First-principles data

[MACE-MPA-0 (machine-learned potential)] (001) B1 caesium bromide surface, 3.6 Å film: surface energy = 0.09 J/m2
[PET-OMat-S (machine-learned potential)] (11-20) CuPt-ordered In2PAs surface in R3m, 6.3 Å film: surface energy = 0.53 J/m2
[PBE+D3(BJ)] (111) cubic argentous oxide surface in Pn-3m, 5.4 Å film (remark: doubtful: it includes the strain energy of another functional's geometry): surface energy = 0.75 J/m2
[DFT-LDA] (11-20) As1 In3 P2 surface in P3m1, 8.3 Å film: surface energy = 0.71 J/m2
[GGA-PBE] (110) Co1 Mo2 Ni1 surface in Pmmm, 4.3 Å film: surface energy = 2.37 J/m2
[GGA-PBE] (10-10) wurtzite magnesium monoxide surface in P63mc, 11.5 Å film: surface energy = 1.30 J/m2 [lab value: MgO (Fm-3m): mean surface energy = 1 J/m² (298 K, in vacuum)]
[PET-OMAD-S (machine-learned potential)] LiAuSn in P63/mmc, (10-10) surface, 16.4 Å film: surface energy = 1.06 J/m2
[PBE+D4] (11-20) Al3 As4 Ga2 Sb1 surface in R3m, 8.1 Å film (remark: doubtful: it includes the strain energy of another functional's geometry): surface energy = 0.81 J/m2
[GGA-PBE] (100) Ag2 Na2 O1 Te1 surface in Cmm2, 8.2 Å film: surface energy = 0.10 J/m2
[GGA-PBE] (010) In1 N2 Sc1 surface in C2/m, 8.2 Å film: surface energy = 2.02 J/m2
[DFT-LDA] (100) Al1 Cu3 In2 O6 surface in C2/m, 14.3 Å film (remark: doubtful: it includes the strain energy of another functional's geometry): surface energy = 1.92 J/m2
[PET-MAD-S 1.6 (machine-learned potential)] (11-20) 6R-calcium disilicide surface, 7.7 Å film: surface energy = 0.96 J/m2